DFT results

Formula; Symmetry; Case; Theory; Remark; Result
V4Mo3; R-3m, no. 166; neutral Vac_Mo (next to 8 V), 28-atom simulation cell; r2SCAN+D3(BJ); -; density of states within about 0.4 eV of the Fermi energy 0.914 states/eV per atom
CeCuAl; P-62m, no. 189; -; PBEsol; -; "density of states within about 0.4 eV of the Fermi energy 2.909 states/eV per atom; spin polarization near the Fermi level 34.19 %; largest atomic spin magnetic moment 0.419 μ_B"
Au4Ag; I4/mmm, no. 139; -; vdW-DF-cx; -; density of states within about 0.4 eV of the Fermi energy 0.254 states/eV per atom
Ca5Ir3O12; P-62m, no. 189; Na_Ir, 1 out of 6; SCAN; -; density of states within about 0.4 eV of the Fermi energy 0.544 states/eV per atom
SmRu3B2; P6/mmm, no. 191; -; r2SCAN; doubtful: the cell isn't fully relaxed; "density of states within about 0.4 eV of the Fermi energy 0.940 states/eV per atom; spin polarization near the Fermi level 46.94 %; largest atomic spin magnetic moment 5.411 μ_B"
LaSc5Al4; P4/mmm, no. 123; Sr_La, 1 out of 4; r2SCAN; -; density of states within about 0.4 eV of the Fermi energy 0.639 states/eV per atom
VRuFePt; Pmmm, no. 47; -; r2SCAN; doubtful; "density of states within about 0.4 eV of the Fermi energy 0.742 states/eV per atom; spin polarization near the Fermi level -43.98 %; largest atomic spin magnetic moment 3.139 μ_B"
Sr2IrPdO6; P-1, no. 2; neutral V_Sr, 30-atom simulation cell; r2SCAN+D3(BJ); -; "density of states within about 0.4 eV of the Fermi energy 0.348 states/eV per atom; spin polarization near the Fermi level 52.14 %; net spin magnetisation per cell 6.988 μ_B; largest atomic spin magnetic moment 0.992 μ_B"
Co2PdNi; I-4m2; neutral Co vacancy (site 2 of 2), 32-atom cell; PBEsol; -; "density of states within about 0.4 eV of the Fermi energy 1.163 states/eV per atom; spin polarization near the Fermi level -68.60 %; net spin magnetisation per cell 34.42 μ_B; largest atomic spin magnetic moment 1.878 μ_B"
ZrTi2PdO; I4/mcm; -; LDA; -; density of states within about 0.4 eV of the Fermi energy 0.818 states/eV per atom
Si11C3; Cm, no. 8; Sn_Si (site 7 of 11), 1 out of 33; r2SCAN; -; density of states within about 0.4 eV of the Fermi energy 0.136 states/eV per atom
Hf4Zr3C2N5; P1, no. 1; neutral V_Hf (site 1 of 4), 42-atom simulation cell; HSEsol; -; density of states within about 0.4 eV of the Fermi energy 0.181 states/eV per atom
HfTi2V2N5; I4/mmm, no. 139; Zr_Hf, 1 out of 5; optPBE-vdW; doubtful: the cells may differ in a second way, such as a distortion that only some of them made, so their differences needn't come from the stated change; density of states within about 0.4 eV of the Fermi energy 0.513 states/eV per atom
LaMo6Se8; R-3, no. 148; Br_Se (4-fold site), 1 out of 16; PBEsol; -; density of states within about 0.4 eV of the Fermi energy 0.305 states/eV per atom
Al4N2PAs; R3m, no. 160; -; HSE06; -; density of states within about 0.4 eV of the Fermi energy 0.057 states/eV per atom
C15 LaPt2; Fd-3m, no. 227; -; WC; -; density of states within about 0.4 eV of the Fermi energy 0.508 states/eV per atom
Ba3Cu2Fe2O5Se2; Fmmm, no. 69; Pb_Cu, 1 out of 4; PBEsol; "not the ground state; doubtful: it relaxed to a cell whose proportions differ from the given one's by over 8%"; "density of states within about 0.4 eV of the Fermi energy 0.307 states/eV per atom; spin polarization near the Fermi level -43.24 %; net spin magnetisation per cell 16.47 μ_B; largest atomic spin magnetic moment 3.233 μ_B"
La2IrAu3Al4; P-4m2, no. 115; -; optB88-vdW; -; density of states within about 0.4 eV of the Fermi energy 0.594 states/eV per atom
Au4In2SnSb; I4/mmm; Bi substituting for Sn, 1 in 4; HSE06; -; density of states within about 0.4 eV of the Fermi energy 0.362 states/eV per atom
V2NbTa2C5; R-3m; neutral V-on-Ta antisite, 40-atom cell; OFR2; doubtful: the cells may differ in a second way, such as a distortion that only some of them made, so their differences needn't come from the stated change; density of states within about 0.4 eV of the Fermi energy 0.422 states/eV per atom
Ta4Al3; P6/mmm; V substituting for Ta (8-fold site), 1 in 16; PBEsol; -; density of states within about 0.4 eV of the Fermi energy 0.761 states/eV per atom
Y2Rh2Zn; Immm, no. 71; -; WC; -; density of states within about 0.4 eV of the Fermi energy 0.530 states/eV per atom
dititanium carbide; P-3m1, no. 164; neutral C_i, 27-atom simulation cell; HISS; -; density of states within about 0.4 eV of the Fermi energy 0.421 states/eV per atom
RuCu3Al8; Pm-3m; Li substituting for Cu, 1 in 6; r2SCAN+SOC; -; density of states within about 0.4 eV of the Fermi energy 0.392 states/eV per atom